compound & theory & remark & E$_{th}$ (thermochemical, 0 K) [eV] \\
\hline
dissociative electron capture by gaseous TiH$_{3}$ to give TiH$_{2}$ + H⁻ & ωB97M-V//ωB97X-D3(BJ) & not checked against measurements & 1.76 \\